Calculations on tetragonal LaMg2PtIn [#107] with r²SCAN yield a nearest neighbours (Mg–Pt) of 2.75 Å, a nearest neighbours (Pt–In) of 2.79 Å and a nearest neighbours (La–Pt) of 3.22 Å.
Calculations on triclinic CrV(PO4)2 [#1] with r²SCAN+U yield a nearest neighbours (P–O) of 1.49 Å, a nearest neighbours (V–O) of 1.91 Å and a nearest neighbours (Cr–O) of 1.92 Å.
Calculations on Bi3CrO7 [C2221] with r²SCAN+U yield a nearest neighbours (Cr–O) of 1.94 Å and a nearest neighbours (Bi–O) of 2.21 Å.
Calculations on orthorhombic Sr2Cu4Al5 [#69] with r²SCAN yield a nearest neighbours (Cu–Al) of 2.49 Å and a nearest neighbours (Sr–Cu) of 3.16 Å.
With r²SCAN+rVV10, we obtain for triclinic C11H16O5 [#2] a nearest neighbours (C–H) of 1.09 Å and a nearest neighbours (C–O) of 1.21 Å.
Calculations on Hf3VFe8 [R3m] with r²SCAN yield a nearest neighbours (Fe–Fe) of 2.44 Å, a nearest neighbours (Hf–Fe) of 2.83 Å and a nearest neighbours (V–Fe) of 2.86 Å.
With r²SCAN+rVV10, we obtain for monoclinic K3NdSm2Se6 [#12] a nearest neighbours (Sm–Se) of 2.94 Å, a nearest neighbours (Nd–Se) of 2.97 Å and a nearest neighbours (K–Se) of 3.27 Å.
With r²SCAN, we obtain for monoclinic Hf2FeGe [#11] a nearest neighbours (Fe–Ge) of 2.55 Å and a nearest neighbours (Hf–Fe) of 2.64 Å.
Calculations on trigonal BaMnPoO6 [#149] with r²SCAN yield a nearest neighbours (Mn–O) of 1.91 Å, a nearest neighbours (Po–O) of 2.05 Å and a nearest neighbours (Ba–O) of 2.70 Å.
Calculations on Ba5PbS6 [C2/m] with r²SCAN+rVV10 yield a nearest neighbours (Pb–S) of 3.10 Å and a nearest neighbours (Ba–S) of 3.15 Å.
With r²SCAN, we obtain for trigonal SrCaAu2As2 [#164] a nearest neighbours (Au–As) of 2.57 Å, a nearest neighbours (Ca–Au) of 3.20 Å and a nearest neighbours (Sr–As) of 3.33 Å.
With r²SCAN, we obtain for rhombohedral LaPdCuZn [#160] a nearest neighbours (Cu–Zn) of 2.56 Å, a nearest neighbours (Pd–Zn) of 2.58 Å and a nearest neighbours (La–Cu) of 2.96 Å.